Formula	System	Theory	Remark	²⁹Si Fermi contact term [MHz]	b(²⁹Si) (A∥ = a + 2b) [MHz]
diamond cubic silicon	$\mathrm{Nb_{i}}$ defect, charge 0, spin 1/2, about C3v symmetry, nucleus: Si with 4 Si at 2.31 to 2.40 Å and 1 Nb at 2.52 Å, 2.52 Å from the atom with the most spin	r2SCAN on HSE06 geometries	sensitive to the k-mesh; rough, as it's sensitive to the k-mesh; the isotropic part lacks core polarization	27.6	-2.09
4H-silicon carbide	$\mathrm{Si_{i}}$ defect, 4H polytype, charge +3, spin 1/2, about C3v symmetry, nucleus: Si with 3 C at 1.83 Å and 6 Si at 2.36 to 2.37 Å, part of the defect and with the most spin	r2SCAN on HSE06 geometries	this charge is never the stable one; the isotropic part lacks core polarization	-1035	-39.8
β-silicon nitride	$\mathrm{V_{N}}$-$\mathrm{Si_{N}}$ pair, charge -3, spin 1/2, on the N site with 3 Si at a mean 1.74 Å and the N site with 3 Si at a mean 1.74 Å, about C1 symmetry, nucleus: Si with 3 N at 1.85 to 1.90 Å and 1 Si at 2.34 Å, with the most spin	r2SCAN on HSE06 geometries	the isotropic part lacks core polarization	-328	-18.0